DFT results

Q: What does rev-vdW-DF2 give for Mn_ad on free-standing ML 2H-WSe₂ (remark: not checked against measurements)?
A: The binding energy of the free neutral atom to the sheet (positive if bound) is 0.47 eV.